compound, symmetry, theory, remark, highest zone-center phonon [cm-1]
Cu3Se2, R32, HSEsol, without LO-TO splitting, 217